Simulation summary

formula  space group  method  remark  elastic constant C$_{11}$ [GPa]  elastic constant C$_{12}$ [GPa]  elastic constant C$_{13}$ [GPa]  elastic constant C$_{33}$ [GPa]  elastic constant C$_{44}$ [GPa]
CaZnSe2  I-42d  MACE-MPA-0 (machine-learned potential)  doubtful: it relaxed to a cell whose proportions differ from the given one's by over 8%  90.06  41.07  32.32  22.68  14.07
HgVF6  R-3  MACE-MPA-0 (machine-learned potential)  -  16.23  11.27  11.65  26.38  0.26